Computed values

GaP (gallium phosphide), Ti on the Ga site, defect charge 0, electron spin 1/2, roughly D2 local symmetry
functional: HSE06
total gallium spin population: 0.06 electrons
total phosphorus spin population: 0.00 electrons
total titanium spin population: 0.94 electrons

beta-gallium oxide in #12, Mg-In pair (Mg$_{Ga}$–In$_{Ga}$), charge +1, spin 1, on the Ga site with 6 O at a mean 2.00 Å and the Ga site with 6 O at a mean 2.00 Å, about C1 symmetry
functional: HSE06
total gallium spin population: -0.03 electrons
total indium spin population: 0.00 electrons
total magnesium spin population: -0.01 electrons
total oxygen spin population: 2.04 electrons

wurtzite GaN in P63mc, Nb on Ga's site, charge 0, spin 1, about C3v symmetry
functional: HSE06
total gallium spin population: 0.17 electrons
total nitrogen spin population: 0.32 electrons
total niobium spin population: 1.51 electrons